Relaxed structures from a DFT study of the gas-phase ligand exchange Nb((CH3)3CN)(N(CH3)2)3 + BCl3 → Nb((CH3)3CN)(N(CH3)2)2Cl + BCl2N(CH3)2

They can include metastable forms and fragments. Learned potentials proposed many of the starting structures.

The products' complex (1 B, 10 C, 3 Cl, 27 H, 4 N and 1 Nb atoms, singlet), relaxed in ωB97X-D3(BJ):
46
pbc="F F F"
Nb 0.237 -0.753 0.241
C -0.366 0.238 -3.451
H -0.189 0.607 -4.474
H -1.338 0.62 -3.105
H -0.406 -0.862 -3.478
C 0.753 0.706 -2.513
C 2.111 0.171 -2.988
H 2.102 -0.93 -3.004
H 2.916 0.5 -2.313
H 2.335 0.538 -4.002
C 0.771 2.237 -2.423
H -0.208 2.613 -2.091
H 0.995 2.674 -3.409
H 1.54 2.575 -1.71
N 0.504 0.165 -1.191
C -2.331 -2.139 1.45
H -3.417 -2.191 1.621
H -1.86 -1.925 2.416
H -1.965 -3.11 1.091
N -2.016 -1.101 0.446
C -2.681 -1.501 -0.811
H -2.365 -0.856 -1.635
H -2.401 -2.537 -1.045
H -3.776 -1.43 -0.704
C 2.011 -1.487 2.377
H 1.072 -2.054 2.515
H 2.807 -2.237 2.221
H 2.216 -0.945 3.318
N 1.914 -0.591 1.237
C 3.11 0.196 1.02
H 2.968 0.86 0.158
H 3.347 0.816 1.906
H 3.982 -0.455 0.824
C -0.362 2.16 1.268
H -0.998 2.866 1.829
H -0.404 2.407 0.206
H 0.677 2.256 1.616
N -0.816 0.774 1.494
C -0.626 0.496 2.933
H 0.423 0.687 3.2
H -1.281 1.139 3.538
H -0.863 -0.544 3.184
Cl -3.581 0.537 2.2
B -2.239 0.379 0.925
Cl -2.682 1.471 -0.503
Cl 0.384 -3.044 -0.386

The reactants' complex (1 B, 10 C, 3 Cl, 27 H, 4 N and 1 Nb atoms, singlet), relaxed in ωB97X-D3(BJ):
46
pbc="F F F"
Nb -0.372 -0.237 0.644
C 0.801 -0.396 -3.16
H 1.107 -0.044 -4.158
H -0.109 -1.004 -3.272
H 1.597 -1.043 -2.761
C 0.548 0.795 -2.223
C 1.831 1.626 -2.075
H 2.653 1.012 -1.677
H 1.672 2.474 -1.392
H 2.146 2.027 -3.051
C -0.585 1.674 -2.776
H -1.514 1.091 -2.87
H -0.319 2.071 -3.769
H -0.78 2.52 -2.1
N 0.135 0.301 -0.927
C -2.761 -1.938 1.234
H -3.804 -1.572 1.205
H -2.353 -1.74 2.234
H -2.774 -3.036 1.107
N -1.96 -1.31 0.192
C -2.495 -1.606 -1.124
H -1.908 -1.1 -1.898
H -2.473 -2.695 -1.322
H -3.547 -1.274 -1.208
C 2.413 -1.694 0.123
H 1.795 -2.427 -0.407
H 2.721 -0.911 -0.58
H 3.307 -2.202 0.522
N 1.645 -1.08 1.224
C 2.41 0.075 1.751
H 1.898 0.502 2.621
H 3.418 -0.243 2.058
H 2.494 0.843 0.967
C -1.869 1.514 2.545
H -1.471 1.986 3.462
H -2.205 0.502 2.813
H -2.761 2.083 2.223
N -0.868 1.481 1.489
C -0.539 2.816 1.028
H -1.425 3.334 0.612
H -0.154 3.434 1.862
H 0.234 2.775 0.251
Cl -0.049 -1.143 3.344
B 1.25 -2.096 2.32
Cl 0.38 -3.522 1.545
Cl 2.638 -2.622 3.377
